Simulation summary

* Fe$_2$BiSb$_3$F$_{16}$ in Cm, monoclinic: PET-OMat-S (machine-learned potential) volume 15.6 Å^3/atom
* Cu3SbSe4 in Pmn21, Bi substituting for Se (site 1 of 3), 1 in 16: HSE06 (remark: doubtful: it includes the strain energy of another functional's geometry) substitution energy 2.02 eV
* Ge$_2$STe(010) in P2$_1$/m, monoclinic, t$_{film}$ = 8.0 Å: HSE06 γ$_{surf}$ 0.15 J m-2
* Sc$_2$O$_2$ClBr in Pmm2, orthorhombic: HSE06+D3 a-axis length 3.504 Å, unit cell dimension b 3.950 Å, lattice parameter c 8.618 Å, ρ$_{calc}$ 3.303 g/cm³, mean nearest-neighbor separation 2.244 Å, mean interlayer d-spacing 8.618 Å
* RuNi$_8$ in I4/mmm, tetragonal: PET-OMat-S (machine-learned potential) lowest zone-center optical phonon frequency (negative if imaginary) 164.3 cm-1
* TlHfSe2Cl in P21/m, (100) surface, 8.2 Å film: PBEsol ionization energy 5.43 eV
* Ni$_2$AuSn$_2$Sb$_2$(10-11) in R-3m, rhombohedral, t$_{film}$ = 11.0 Å: PBEsol electronic density of states near the Fermi level (within about 0.2 eV) 0.543 states/eV per atom
* WSTe in F-43m, (110) surface, 9.0 Å film: PBEsol γ$_{surf}$ 1.08 J m-2
* Ga$_7$BAs$_4$Sb$_4$ in Amm2, orthorhombic, Zn$_{\mathrm{Ga}}$ (site 3 of 5), substituted fraction x = 1/14: r2SCAN a-axis length 4.053 Å, unit cell dimension b 8.171 Å, lattice parameter c 23.38 Å, mean dopant-site bond length (CN = 4) 2.484 Å, relative change in volume per atom -0.427 %
* InGa$_2$Al$_3$SbP$_5$ in R3, rhombohedral: PET-OMAD-S+D3(BJ) (machine-learned potential) formation energy -0.31 eV/atom
* GeSiC in Cm, monoclinic: optPBE-vdW electronic density of states near the Fermi level (within about 0.4 eV) 0.112 states/eV per atom
* Zr$_2$AuAl$_3$ in R-3m, rhombohedral: LDA electronic density of states near the Fermi level (within about 0.4 eV) 0.726 states/eV per atom
* MgAgSn in F-43m, cubic, Mg$_{\mathrm{Ag}}^{0}$, pure-element reservoirs, 24-atom supercell: LDA (remark: doubtful: it includes the strain energy of another functional's geometry) defect formation enthalpy ΔH$_f$ 0.52 eV
* Ba$_2$YInSe$_5$ in P2$_1$, monoclinic, As$_{\mathrm{Se}}$ (next to 1 Y), substituted fraction x = 1/20: PBEsol substitution energy 2.66 eV
* α-cristobalite SiO2 in P41212, (101) surface, 4.1 Å film: PBEsol CBM depth below vacuum 2.77 eV [experiment: SiO2 (amorphous): electron affinity = 0.9 eV (298 K)]
* Hf3TiBr10I2 in Cm: r2SCAN maximum local spin moment 1.476 μ_B
* Sb₂SSeTe in #12, sheet, layer count 3: rVV10 CBM depth below vacuum 5.01 eV
* WMoCuAl$_5$ in P4/mmm, tetragonal, Hf$_{\mathrm{W}}$, substituted fraction x = 1/4: r2SCAN a-axis length 3.764 Å, lattice parameter c 8.312 Å, mean dopant-site bond length (CN = 12) 2.754 Å, relative change in volume per atom 1.656 %
* TaV$_3$Ga$_2$C$_2$ in P3m1, trigonal: r2SCAN electronic density of states near the Fermi level (within about 0.2 eV) 0.544 states/eV per atom
* SrSnS2 in P21/m, (100) surface, 12.6 Å film: HSE06 ionization energy 4.97 eV
* Cs$_2$PbF$_2$Cl$_2$(100) in I4/mmm, tetragonal, t$_{film}$ = 12.2 Å: N12-SX (remark: doubtful: it includes the strain energy of another functional's geometry) γ$_{surf}$ 0.19 J m-2
* BaSi$_2$ in P6/mmm, hexagonal, Ca$_{\mathrm{Ba}}$, substituted fraction x = 1/12: r2SCAN+SOC substitution energy 0.53 eV
* NiCu$_4$, (110) slab, around 8 Å thick, {210} surface in the parent cubic setting, substitutional Co on the outermost Cu sites: PBEsol mean nearest-neighbor separation 2.376 Å, vertical distance between the top and bottom atoms 6.725 Å, nearest-neighbour separation between a substitutional atom and the host film 2.314 Å
* T′-La$_2$CuO$_4$ in I4/mmm, tetragonal, Co$_{\mathrm{Cu}}$, substituted fraction x = 1/5: HSE06 (remark: doubtful: the cells may be in different spin or electronic states, so their differences needn't come from the stated change) substitution energy -2.42 eV
* Sc$_2$NiPtSe$_7$ in Imma, orthorhombic: LDA (remark: doubtful: it includes the strain energy of another functional's geometry) formation energy -0.85 eV/atom
* La3Rh2NiSn3 in P-62m, (10-10) surface, 19.4 Å film: r2SCAN γ$_{surf}$ 1.11 J m-2
* Sb$_6$S$_2$Se$_3$Te$_4$ in P1, triclinic, Sb$_{\mathrm{S}}^{0}$ (site 1 of 2), 30-site supercell: HSE06+D3(BJ) computed occupied-unoccupied gap 0.000 eV
* PdNi$_6$(11-20) in R-3m, rhombohedral, t$_{film}$ = 3.8 Å: LDA magnetization M 0.69 μ_B/atom
* Rh$_3$Cu(100) in I4/mmm, tetragonal, t$_{film}$ = 3.7 Å: r2SCAN E$_{vac}$ − E$_F$ 5.07 eV
* Ba$_3$Sr$_2$Ca in Pm, monoclinic: PET-OMAD-S (machine-learned potential) isotropic shear modulus μ (Hill approximation) 5.00 GPa, VRH-averaged elastic modulus E 12.81 GPa, highest Γ-point phonon frequency of the simulation cell 103.3 cm-1, ΔE$_{mix}$ vs. P-62m Ba$_5$Ca and P-62m Sr$_5$Ca 4.794 meV per atom, Poisson's ratio (Voigt–Reuss–Hill average) 0.281, polycrystalline longitudinal sound velocity 2.242 km/s
* Ca$_2$NH in Fd-3m, cubic: PBEsol polycrystalline longitudinal sound velocity 6.778 km/s, shear sound speed (polycrystalline) 4.125 km/s, elastic Debye temperature θ$_D$ 543.8 K
* SrCaW$_2$O$_8$ in P2, monoclinic: LDA formation energy -2.95 eV/atom